| formula | space group | case | method | remark | substitutional energy [eV] |
|---|---|---|---|---|---|
| A15 V3Pt | - | point defect Cu_Pt, sublattice concentration 1/8 | AM05 | doubtful: it includes the strain energy of another functional's geometry | 1.92 |
| ReO2F3 | P21/c | Mo substituting for Re, 1 in 8 | r²SCAN+rVV10 | doubtful | 0.52 |
| Mg2SiO4 (magnesium orthosilicate) | No. 164 | point defect C_O (site 1 of 2), sublattice concentration 1/24 | HSE | doubtful: it includes the strain energy of another functional's geometry | 9.22 |
| Mg2GeSiN4 | Pmn21 | Bi substituting for Si, 1 in 4 | DFT-LDA | doubtful: it includes the strain energy of another functional's geometry | 6.92 |
| BaGe7P12 | R-3 | As substituting for P (site 1 of 2), 1 in 24 | HSE | doubtful: it includes the strain energy of another functional's geometry | 0.06 |
| Au6CuInSn8 | No. 164 | point defect Al_Sn (site 2 of 4), sublattice concentration 1/24 | GGA-PBEsol | - | -0.08 |
| zinc-blende gallium phosphide | No. 216 | point defect B_Ga, sublattice concentration 1/27 | vdW-DF-C09 | doubtful: it includes the strain energy of another functional's geometry | 1.00 |
| Zr3FeN | No. 63 | point defect Ga_Fe, sublattice concentration 1/6 | HSE | doubtful: it includes the strain energy of another functional's geometry | -2.10 |